Computed values

At the r²SCAN+rVV10 level, the reaction MoO2Br* + H2 → MoHO2* + HBr on O-MoO2Br*-bearing amorphous TiO2 surface with 4.1 OH per nm², made by O-H* + MoO2Br2 → O-MoO2Br* + HBr (1.46 nm² cell) (remark: one patch of a glass that a learned potential made; the precursor's own reaction is doubtful) shows a length of the new Mo-H bond in the product of 1.71 Å.

At the r²SCAN+rVV10 level, the reaction MoH2(C5H5)* + H2 → MoH3* + CpH on hydroxylated monoclinic ZrO2(-111), with 4.5 bridging OH per nm², carrying the product of O-H* + MoCp2H2 → O-MoH2(C5H5)* + CpH (1.33 nm² cell) shows a length of the new Mo-H bond in the product of 1.77 Å.